Simulation summary

* TaTe4 (P4/mcc), -1.2% biaxial strain in the (001) plane: DFT (PBE) (remark: without LO-TO splitting) top zone-centre optical mode 176 cm^-1